DFT results

The (101) surface of tetragonal Fe2B (space group I4/mcm) (8.0 Å film) was studied in PBEsol, where its γ_surf equals 3.13 J m⁻². Within LDA, the Ti2HfN3 (10-10) surface (space group P-3m1, No. 164) (10.6 Å thick film) (remark: doubtful: it includes the strain energy of another functional's geometry) is found to have a γ_surf of 3.13 J m⁻². Within PBEsol, the (10-10) surface of NiAs-type MnSb (space group P63/mmc) (10.6 Å film) (remark: doubtful: it includes the strain energy of another functional's geometry) is found to have a γ_surf of 1.06 J m⁻². Within vdW-DF-cx, the (101) surface of Ni2B (space group I4/mcm) (6.4 Å film) (remark: doubtful: it includes the strain energy of another functional's geometry) is found to have a γ_surf of 2.80 J m⁻². Within revTPSS, the Zn2STe (11-20) surface (space group R3m, No. 160) (6.1 Å thick film) (remark: doubtful: it includes the strain energy of another functional's geometry) is found to have a γ_surf of 0.25 J m⁻². Within PBE, the Zn2CdO3 (0 1 0) surface (space group Imm2, No. 44) (15.3 Å thick film) is found to have a γ_surf of 0.82 J m⁻². Within PET-OMat-S+D3(BJ) (machine-learned potential), the AlIn2P2As (1 0 0) surface (space group Imm2, No. 44) (8.3 Å thick film) is found to have a γ_surf of 0.85 J m⁻². the Sn3Pt2 (0001) surface (space group P63/mmc, No. 194) (19.5 Å thick film) was studied in LDA (remark: doubtful: it includes the strain energy of another functional's geometry), where its γ_surf equals 0.98 J m⁻². the IrRhO4 (0 1 0) surface (space group Cmmm, No. 65) (6.4 Å thick film) was studied in SevenNet-0 (machine-learned potential), where its γ_surf equals 0.84 J m⁻². the hexagonal close-packed zinc metal (10-10) surface (6.8 Å thick film) was studied in PET-OMat-S (machine-learned potential), where its γ_surf equals 0.48 J m⁻². In the lab, Zn (P63/mmc) shows a mean surface energy of 0.83 J/m² (solid-vapor, at the melting point). Within EAM (force field), the L12 AlZr3 (1 1 1) surface (5.0 Å thick film) is found to have a γ_surf of 1.19 J m⁻². Within r2SCAN, the (110) surface of Fe2CoNi (space group P4/mmm) (4.1 Å film) (remark: doubtful: it includes the strain energy of another functional's geometry) is found to have a γ_surf of 2.07 J m⁻².